Calculations on carborundum (SiC) in No. 194 with GFN1-xTB (tight binding) yield an electron effective mass m* of 0.61 m₀. In the lab, SiC (phase not stated) shows an electron mass of 0.6 m_e (mean value).
With LAK, we obtain for a 2D slab of platinum(IV) selenide (PtSe2) an electron effective mass m* of 0.32 m₀.
With PBE+D3(BJ), we obtain for BAlAsBi in No. 160 an electron effective mass m* of 0.04 m₀.
With PBE+D3(BJ), we obtain for AuCu2I3 in P3m1 (remark: doubtful: the differences between the cells may be largely numerical noise or rounding) an electron effective mass m* of 0.11 m₀.
With PBEsol+D3(BJ), we obtain for In2Ga6Se5S3 in No. 156 an electron effective mass m* of 0.12 m₀.
With r2SCAN, we obtain for ordered Si0.5Ge2.5N4 in No. 6 (uniaxial [001] strain of -0.75%) an electron effective mass m* of 0.29 m₀.
Calculations on K3TaO8 in No. 121 (biaxial ε∥ = -1.5%, (001) plane) with PBEsol yield an electron effective mass m* of 1.51 m₀.
Calculations on In2GaBAs4 in No. 82 (biaxial ε∥ = -2%, (100) plane) with PBEsol yield an electron effective mass m* of 0.04 m₀.
With PBE, we obtain for rhombohedral molybdenum(IV) sulfide (biaxially strained by +1% in the (0001) plane, cell otherwise fixed) (remark: doubtful) an electron effective mass m* of 0.67 m₀. As measured, MoS2 (P63/mmc) has an electron mass of 0.85 m_e (approximate, electron-doped surface layer, density of order 1e13 cm-2, ARPES).
Calculations on rock-salt strontium sulphide in No. 225 (uniaxial [001] strain of +1%) with PBEsol (remark: doubtful) yield an electron effective mass m* of 0.40 m₀.
Calculations on mercury(II) sulfate (HgSO4) in No. 216 (at a pressure of 8 GPa) with PBEsol yield an electron effective mass m* of 0.48 m₀.
With LAK, we obtain for LiAlSn2O6 in No. 25 an electron effective mass m* of 0.27 m₀.
With r2SCAN, we obtain for MgZnSiGeO6 in No. 146 (biaxial ε∥ = -3%, (0001) plane) an electron effective mass m* of 0.36 m₀.
Calculations on InGa2PAs2 in No. 44 (biaxial ε∥ = -1%, (001) plane) with PBE yield an electron effective mass m* of 0.04 m₀.
With PBE, we obtain for Cs2SnICl5 in No. 107 (biaxially strained by +3% in the (100) plane, cell otherwise fixed) an electron effective mass m* of 0.63 m₀.
Calculations on Sc2InGaO6 in R3 (-3% uniaxial strain along [0001], other dimensions held) with PBEsol yield an electron effective mass m* of 0.40 m₀.
Calculations on Pb2SnTiO6 in No. 123 with RPBE (remark: doubtful) yield an electron effective mass m* of 0.79 m₀.
With PBE+D3(BJ), we obtain for kochkarite (PbBi4Te7) (biaxial ε∥ = -0.75%, (0001) plane) an electron effective mass m* of 0.11 m₀. As measured, PbBi4Te7 (P-3m1) has an electron mass of 0.29 m_e (298 K, effective carrier mass, strongly degenerate n-type, plasma-edge reflectivity).
With PBE, we obtain for Al7P4As2Sb in No. 8 (remark: doubtful) an electron effective mass m* of 0.33 m₀.
Calculations on In2ZnF4 in No. 139 with r2SCAN yield an electron effective mass m* of 0.42 m₀.
Calculations on ordered In1.5Al0.5O3 in No. 8 with PBE yield an electron effective mass m* of 0.22 m₀.
With GLLB-SC, we obtain for YInGa4Al2N8 in Pm an electron effective mass m* of 0.22 m₀.
Calculations on B2NP in No. 8 (biaxial ε∥ = +0.75%, (001) plane) with PBEsol yield an electron effective mass m* of 0.46 m₀.
With PBEsol, we obtain for Zn3As2O8 in No. 15 (at the lattice parameters of Zn3P2O8) an electron effective mass m* of 0.35 m₀.